First-principles data

- SrAl₂Se₂S₂ (Cccm), temperature: 300 K: r2SCAN+rVV10 cubic forces at classical thermal displacements percent of harmonic 17, four phonon percent of heat carrying phonons scattering 7, tunnelling percent of conductivity 5
- BiIrSe (P2₁3), temperature: 600 K: r²SCAN cubic forces at classical thermal displacements percent of harmonic 18, four phonon percent of heat carrying phonons scattering 5, tunnelling percent of conductivity 2
- NaHoGeO4 (Pnma), at 600 K: r²SCAN cubic forces at classical thermal displacements percent of harmonic 22, four phonon percent of heat carrying phonons scattering 10, tunnelling percent of conductivity 17
- NdTm₃S₆ (P2₁/m), temperature: 600 K: r²SCAN cubic forces at classical thermal displacements percent of harmonic 24, four phonon percent of heat carrying phonons scattering 8, tunnelling percent of conductivity 14
- Hf2TeS6 (C2/m), at 300 K: r2SCAN+rVV10 cubic forces at classical thermal displacements percent of harmonic 17, four phonon percent of heat carrying phonons scattering 15, tunnelling percent of conductivity 6
- yttrium fluorosulfide (Pnma), temperature: 300 K: r²SCAN cubic forces at classical thermal displacements percent of harmonic 17, four phonon percent of heat carrying phonons scattering 15, tunnelling percent of conductivity 6
- Rb₂MnU₃O₁₁ (R3̄c), temperature: 600 K: r2SCAN+U cubic forces at classical thermal displacements percent of harmonic 20, four phonon percent of heat carrying phonons scattering 15, tunnelling percent of conductivity 36
- MnFe₂F₆ (P4₂/mnm), temperature: 300 K: r2SCAN+U cubic forces at classical thermal displacements percent of harmonic 24, four phonon percent of heat carrying phonons scattering 14, tunnelling percent of conductivity 10